Simulation summary

Formula, Symmetry, Case, Method, Remark, Result
Hf4Ti4Ni3Pd, Pm, -, DFT (PBEsol), -, energy of formation -0.3 eV/atom
Ca3Mg4, P63/m, -, DFT-LDA, doubtful: it includes the strain energy of another functional's geometry, energy of formation 0.0 eV/atom
YTaN2O, Pmc21, -, HSE06 hybrid DFT, -, energy of formation -2.1 eV/atom
Pb4GeTe5, "C2/m, no. 12", "neutral Pb vacancy (V_Pb) (site 2 of 2), 30 atoms/cell", MS2, -, computed widest gap near the Fermi level 0.724 eV; computed gap between filled and empty levels 0.000 eV
W2RuNi, "I4/mmm, no. 139", "(100) surface, 3.8 Å thin film", r2SCAN meta-GGA, -, density of states within about 0.2 eV of the Fermi level 1.034 states/eV per atom
Ca2Ir4InGe3, "C222, no. 21", "Ni-on-Ir substitution (Ni_Ir) (site 1 of 3), sublattice concentration 1/12", r2SCAN meta-GGA, -, lattice constant a 5.930 Å; lattice constant b 5.912 Å; lattice constant c 10.59 Å; mean distance from the doped site to its 4 nearest neighbours 2.429 Å; change in volume per atom -0.611 %
ZrHf2Se, "Cmcm, no. 63", -, r²SCAN+SOC, -, density of states within about 0.4 eV of the Fermi level 0.579 states/eV per atom
Ca3Pt6PdB2, C2/m, "Al substituting for Pt, 1 in 18", r2SCAN meta-GGA, -, lattice constant a 9.445 Å; lattice constant b 5.525 Å; lattice constant c 8.198 Å; mean distance from the doped site to its 2 nearest neighbours 2.406 Å; change in volume per atom 0.108 %
Ca2Au3InAl4, "P-4m2, no. 115", -, r²SCAN+SOC, -, density of states within about 0.4 eV of the Fermi level 0.395 states/eV per atom
Ge7S2SeTe4, "Cm, no. 8", "neutral S vacancy (V_S) (site 1 of 2), 42-site supercell, all Δμ = 0 relative to the elemental phases", DFT-LDA, doubtful: it includes the strain energy of another functional's geometry, defect formation energy 2.7 eV
Mg4Pd2GaAl, "P-6m2, no. 187", -, DFT (PBEsol), -, bulk modulus 81 GPa
Ca2CdAsSb, "Cmc21, no. 36", -, HSEsol, -, computed band gap 1.3 eV